Computed values

We ran Boltzmann equation in r²SCAN on CdGa4Sb4S [R3m, No. 160] and found that its off-diagonal share of the lattice thermal conductivity at 300 K from r2SCAN Boltzmann transport is 0.69 %, its κph anisotropy ratio (max/min, 300 K, r2SCAN-BTE) is 1.52, its minimum principal component of κph(300 K) from the BTE at the r²SCAN level is 9.08 W/m-K, its mean relative phonon linewidth at 300 K (BTE, r2SCAN) is 0.79 % and its average lattice thermal conductivity at 300 K from the Boltzmann transport equation with r2SCAN is 12.22 W/m-K. We ran r²SCAN+U on BaPr2NiO5 [Immm, No. 71] (remark: 4f levels left out) and found that its calculated electronic band gap is 2.57 eV. When HgCd3 [P63/mmc, No. 194] is calculated with r2SCAN meta-GGA, the bulk modulus B is 47 GPa. When PtTe [P42/mmc, No. 131] is calculated with r2SCAN meta-GGA, the magnetic moment is 0.00 μB per atom. When AgAlSiTe4 [I-4, No. 82] is calculated with HSE06 hybrid DFT, the calculated electronic band gap is 1.91 eV. We ran r²SCAN+rVV10, from the elastic constants on Mn2FeO5 [Cmcm, No. 63] and found that its vL (polycrystal) is 7.47 km/s, its vt (polycrystal) is 3.68 km/s and its elastic Debye temperature is 551 K. We ran r2SCAN meta-GGA on EuB2S4 [P21/c, No. 14] and found that its formation enthalpy is -1.07 eV per atom. When the (1 0 1) facet of KGaSb4 [Pnma, No. 62] is calculated with r²SCAN+rVV10, the surface energy per unit area is 0.58 J m⁻². We ran HSE06 hybrid DFT on NaInSi2O6 clinopyroxene and found that its κL along a at 300 K (HSE06, BTE) is 3.35 W/m-K, its HSE06-BTE κl ∥ b at 300 K is 3.01 W/m-K, its HSE06 lattice thermal conductivity κ_lat in the c direction at 300 K from the phonon Boltzmann equation is 5.98 W/m-K, its Λ50 at 300 K (phonon BTE, HSE06) is 12.6 nm, its Tr(κL)/3 of the isotope-pure crystal at 300 K from the phonon Boltzmann equation with HSE06 is 4.11 W/m-K and its 4ph share of the total scattering rate of heat-carrying phonons at 300 K (HSE06 phonon BTE) is 14.4 %. When CdTa2N3 [P63/mcm] is calculated with r2SCAN meta-GGA, the magnetic moment is 0.00 μB per atom. When the (110) surface of V4Zn5 [I4/mmm] is calculated with r2SCAN meta-GGA, the WF is 4.23 eV. We ran r²SCAN+rVV10 on SmCuS2 [P21/c, No. 14] and found that its bulk modulus B is 88 GPa. When Tm3MgIr4 [R-3m] is calculated with Meep, on r²SCAN, the dense-line contrast of the mask is 93.4 % and the best focus (BF) difference between two pitches on the photomask is 8.0 nm. When AgZn2InTe4 [I-42m, No. 121] is calculated with Boltzmann equation in r²SCAN, the off-diagonal share of the lattice thermal conductivity at 300 K from r2SCAN Boltzmann transport is 2.00 %, the κph anisotropy ratio (max/min, 300 K, r2SCAN-BTE) is 1.06, the minimum principal component of κph(300 K) from the BTE at the r²SCAN level is 3.62 W/m-K, the mean relative phonon linewidth at 300 K (BTE, r2SCAN) is 1.70 % and the average lattice thermal conductivity at 300 K from the Boltzmann transport equation with r2SCAN is 3.77 W/m-K. When Cd3Se2S [Cmc21] is calculated with r²SCAN's bands fitted to HSE06's (with spin-orbit coupling), the SOC-included HSE06 gap of the input bands is 1.69 eV. When GdMg2Cu [Cmcm, No. 63] is calculated with r2SCAN meta-GGA, the formation enthalpy is -0.14 eV per atom. When the (1 0 2) facet of TcCoGe4 [I4/mcm, No. 140] (treated as non-magnetic) is calculated with r2SCAN meta-GGA, the WF is 4.69 eV. We ran HSE06 hybrid DFT on beta-Mg2P2O7 [C2/m, No. 12] and found that its calculated electronic band gap is 7.49 eV. When ThAsSe [P4/nmm, No. 129] is calculated with r2SCAN meta-GGA, the bulk modulus B is 91 GPa. We ran r2SCAN meta-GGA on the (001) surface of Ca4SnS5 [I4/mmm] and found that its surface energy per unit area is 0.33 J m⁻². When Ta3NbSe2 [P4mm, No. 99] is calculated with r²SCAN+rVV10, the V/N is 18.9 Å^3/atom. When the (1 0 -1) facet of CaLaMgTaO6 [P21, No. 4] is calculated with r2SCAN meta-GGA, the surface energy per unit area is 1.38 J m⁻². When Pd7Te [Fm-3m] is calculated with r2SCAN meta-GGA, the intermediate-to-maximum principal plasma frequency ratio is 1, the fraction of incident solar radiation absorbed by a flat surface is 34 %, the daylight transmittance at a film thickness of 10 nm is 20 %, the localized surface plasmon resonance quality factor −ε1/ε2 at 633 nm is 0.46, the reflectivity R(λ = 633 nm) is 66 % and the reflectance difference between polarizations at 633 nm is 0 points. In the lab, LiAlSi2O6 (C2/c) shows a static permittivity of 8.4 (spodumene). When alpha-LiAlSi2O6 is calculated with HSE06 hybrid DFT, the static εr is 10.2. We ran r2SCAN meta-GGA on the (0 3 1) facet of LuTiTaO6 [P21/c, No. 14] and found that its surface energy per unit area is 1.33 J m⁻². We ran r²SCAN with independent particles and HSE06's gap on CaBe2N2 [I4/mcm, No. 140] (gap: HSE06, wavelength: 589, thickness: 500) and found that its variation of the optical absorption onset with polarisation is 0.20 eV, its α at λ = 589 nm is 0.00 per μm, its photovoltaic efficiency limit for an absorber thickness of 500 nm is 0.0 %, its ε∞ (IPA) is 4.46 and its Abbe number is 23.6. When the (3 1 0) facet of InTe [I4/mcm, No. 140] is calculated with DFT (PBEsol), the surface energy per unit area is 0.25 J m⁻². We ran r²SCAN+rVV10 on K2BeF4 [Pnma] and found that its magnetic moment is 0.00 μB per atom. When Zr4CuO2 [Cmcm, No. 63] is calculated with r2SCAN meta-GGA, the V/N is 15.2 Å^3/atom. When ScSbO3 [R3m, No. 160] is calculated with r2SCAN meta-GGA, the ρ is 4.82 g/cc, the energy above the convex hull of competing phases is 67 meV/atom and the cohesive energy per atom is 5.58 eV per atom. When Ca3In2O6 [Pmc21, No. 26] is calculated with r2SCAN meta-GGA (remark: without LO-TO splitting), the top zone-centre optical mode is 619 cm⁻¹. We ran HSE06 hybrid DFT on Mg2CdTe3 [Cmc21] and found that its calculated lowest direct bandgap is 2.71 eV.